Task: estimate the BEEF-vdW result for Nb2Co (I4/mcm).
Answer: electronic density of states near the Fermi level (within about 0.2 eV) 0.934 states/eV per atom

Q: What does r²SCAN give for SnHg5Se5Te (P3m1, #156) (remark: doubtful)?
A: The average volume per atom is 24.9 A^3/atom.